Computed values

| Formula | Space group | Functional | Theoretical band gap [eV] |
|---|---|---|---|
| Sc2WB6 | P6/mmm | DFT-PBE | 0.00 |